Crystal  Space group  System  Method  Remark  ΔEf [eV/atom]  experimental value
trigonal Pd3V2S8  P-3m1  2D form, 1L  vdW-DF  doubtful: it includes the strain energy of another functional's geometry  -0.60  -
monoclinic SbGaTe3  P2_1/m  -  SCAN+rVV10  doubtful: it includes the strain energy of another functional's geometry  -0.14  -
tetragonal CuIn2PSe2  I-4m2  -  r²SCAN  -  -0.49  -
Sn6Si5C  Cm  -  GGA-PBEsol  -  0.31  -
V6NiPt3  Amm2  -  r²SCAN  -  -0.41  -
La3Cu4P4O2  I4/mmm  -  r²SCAN+rVV10  doubtful: it includes the strain energy of another functional's geometry  -1.59  -
orthorhombic Mn3ReAl2  Amm2  -  SOGGA  -  -0.26  -
CdSnAsSb  I212121  -  TM  doubtful: it includes the strain energy of another functional's geometry  0.01  -
MgMo2Si2  P4/mbm  -  LDA  doubtful: it includes the strain energy of another functional's geometry  -0.37  -
tetragonal BaPdZnSb2  P4/nmm  -  PET-MAD-S 1.6 (machine-learned potential)  -  -0.78  -
trigonal MoSiGe  P3_212  -  MACE-MPA-0 (machine-learned potential)  -  -0.27  -
rhombohedral Ca2BiS  R-3m  -  r²SCAN+SOC  -  -1.62  -
hexagonal TaReSi  P-62m  -  HSE  doubtful: it includes the strain energy of another functional's geometry  -0.59  -
tetragonal Hf5Ru4In  P4/mmm  -  PET-OMat-S (machine-learned potential)  -  -0.63  -
tetragonal VRh2Ga  P4/mmm  -  r²SCAN+SOC  -  -0.58  -
orthorhombic CoAg2Cu  Pmm2  -  optB88-vdW  doubtful: it includes the strain energy of another functional's geometry  0.32  -
monoclinic SrYAgSe3  P2_1/m  -  GGA-PBEsol  -  -1.54  -
rhombohedral La2CuAl6Si4  R-3m  -  PET-OMAD-S (machine-learned potential)  -  -0.35  -
cubic molybdenum dioxide (MoO2)  Fm-3m  -  r²SCAN+D3(BJ)-ATM  -  -2.01  MoO2 (monoclinic, P21/c): formation enthalpy -587.3 kJ/mol (298 K)
trigonal PbBiSbO6  P312  -  AM05  -  -1.12  -
TiPt2Cu  P4/mmm  -  r²SCAN+SOC  -  -0.75  -
RbK2H2F  I4/mmm  -  LDA  doubtful: it includes the strain energy of another functional's geometry  -1.15  -
rhombohedral CaScSe2  R-3m  -  r²SCAN  -  -2.04  -
monoclinic ScHfTe4  P2/m  -  HSE06+D3(BJ)  doubtful: it includes the strain energy of another functional's geometry  -1.03  -